## an extra He atom in amorphous Ru50Ta50, in one cell, at the most stable site, with nearby atoms Ta 1.89, Ta 2.22, Ru 2.37 Å away, without zero-point energy
DFT-r2SCAN results
remark: not checked against measurements; a learned potential made the glass
insertion energy at the most favourable site per atom, with respect to He gas: 2.85 eV

## excess boron atom in a-Ti35Al15N50, in one cell, at the most stable site, with nearby atoms N 1.52, Al 2.17, Ti 2.28, Ti 2.45, Ti 2.56, Ti 2.57, Ti 2.67 Å away, without zero-point energy
RPBE on rescaled r2SCAN geometries results
remark: not checked against measurements; a most stable site has a host atom moved to another place, and a lower one may have been missed; a learned potential made the glass
minimum solution energy over sites, per atom, relative to α-rhombohedral B: 0.17 eV

## excess fluorine atom in a-Ta50N32O18, in one cell, at the most stable site, with nearby atoms Ta 2.09, Ta 2.12, Ta 2.23, O 2.40 Å away, without zero-point energy
DFT-r2SCAN results
remark: not checked against measurements; a learned potential made the glass
E_sol (most stable site, per atom, vs. F2 gas): -4.20 eV

## an extra F atom in amorphous Ru80P20, in one cell, at the most stable site, with nearby atoms Ru 2.06, Ru 2.11, Ru 2.51, Ru 2.61 Å away, without zero-point energy
PBEsol on rescaled r2SCAN geometries results
remark: not checked against measurements; a learned potential made the glass
E_sol (most stable site, per atom, vs. F2 gas): -0.81 eV